Calculated properties

crystal; symmetry; case; functional; remark; result
HfCoSn; P-62m; -; r2SCAN meta-GGA; -; formation energy -0.37 eV per atom
Rh₂CoNiAl₄ intermetallic; R3̄m; on the lattice of Rh2CoPtAl4; HSE06 hybrid DFT; -; "density of states within about 0.2 eV of the Fermi level 0.218 states/eV per atom; spin polarisation near the Fermi level 36.25 %; largest spin moment on one atom 1.649 μB"
MnCo₇ intermetallic; Fm3̄m; -; PBEsol+DMFT; -; "largest lasting moment of a d shell in the paramagnet 2.193 μB; largest instantaneous moment of a d shell 2.819 μB"
Co₅Al intermetallic; P6̄2m; -; PET-OMat-S (machine-learned potential); -; bulk modulus 173 GPa
In₇Bi₂ intermetallic; P3̄1m; -; DFT-LDA; doubtful: it includes the strain energy of another functional's geometry; formation energy 0.05 eV per atom
TaW₂ intermetallic; Fd3̄m; -; DFT (PBEsol); -; volume 17.1 Å³ per atom
HfZr₄Zn intermetallic; P4/mmm; -; WC; -; density of states within about 0.2 eV of the Fermi level 1.203 states/eV per atom
Zr₃S₂Te₄; P3m1; -; HSE06+D3(BJ); -; calculated band gap 0.00 eV